Computed values

Task: estimate the PBEsol result for a neutral missing Te atom (VTe) (site 1 of 6) in ZnHg2Cd3Te6 (P1) (36 atoms/cell).
Answer: average outward displacement of the defect's nearest neighbors -0.241 Å and largest host-atom relaxation distance 1.128 Å